Simulation summary

trigonal S1 Se5 Sn4 Te2 (P3m1, trigonal), +3% biaxial strain in the (0001) plane
functional: PBE+D3(BJ)
remark: doubtful
strain energy: 11.00 meV atom⁻¹

monoclinic As1 Cu1 O2 (P21/m, monoclinic), at 4 GPa
functional: GGA-PBE
enthalpy relative to the P3m1 phase: -236.9 meV atom⁻¹

Ga5AlN5P (P3m1), +4.5% biaxial strain in the (0001) plane
functional: WC
average DOS within approximately ±0.4 eV of the Fermi level: 0.041 states/eV per atom

HfTe2 (P-3m1), +2.4% uniaxial strain along [0001]
functional: PBE+D3(BJ)
average strain perpendicular to the loading direction: -0.289 %

Rb2BiPb3 (R-3m)
functional: revPBE
ΔH_f: -0.27 eV atom⁻¹

ThNi2 (P6/mmm)
functional: r²SCAN
ΔH_f: -0.37 eV atom⁻¹

Ru4AlGaO8 (F-43m)
functional: PET-OMat-S (machine-learned potential)
bulk modulus K: 191 GPa

Br6 Cd1 Ni2, freestanding sheet, +2% uniaxial strain in its plane, at right angles to a shortest lattice vector
functional: HSE
theoretical energy gap: 3.49 eV

GaSe (gallium monoselenide), freestanding sheet
functional: PBE+D3(BJ)
conduction band minimum below the vacuum level: 3.79 eV

WMoSe4 (P-6m2), +2% biaxial strain in the (0001) plane
functional: DFT-LDA
m_e*: 0.68 mₑ

Ga3AlO6 (Cm), -1% biaxial strain in the (001) plane
functional: SevenNet-l3i5 (machine-learned potential)
cell volume per atom: 10.4 A^3/atom

orthorhombic Al1 As2 Sc1 (Pnma, orthorhombic)
functional: MACE-MPA-0 (machine-learned potential)
polycrystalline shear modulus in the Voigt-Reuss-Hill approximation: 29.01 GPa
VRH-averaged elastic modulus E: 74.80 GPa
total-energy difference E − E_P4/mmm: 4.21 meV atom⁻¹

hexagonal NbN (niobium(III) nitride) (P63mc, hexagonal)
functional: RPBE
average DOS within approximately ±0.2 eV of the Fermi level: 0.300 states/eV per atom
⟨v_F⟩: 3.147 10⁵ m/s

hexagonal C2 Si1 Ta1 (P63mc, hexagonal)
functional: GGA-PBE
lattice constant a: 3.212 Å
unit-cell parameter c: 11.13 Å
crystal density: 7.782 g/cm3
average nearest-neighbor distance ⟨d_NN⟩: 1.969 Å
minimum first-shell coordination distance d_min of Si: 1.937 Å
largest Si–ligand distance in the first coordination shell: 1.946 Å

elpasolite cesium lithium lanthanum chloride, +1.5% shear strain between [001] and [110]
functional: GGA-PBEsol
average nearest-neighbor distance ⟨d_NN⟩: 2.805 Å
minimum first-shell coordination distance d_min of La: 2.741 Å
largest La–ligand distance in the first coordination shell: 2.741 Å

orthorhombic Ga4 Ni1 Y1 (Cmcm, orthorhombic)
functional: GGA-PBE
ΔH_f: -0.54 eV atom⁻¹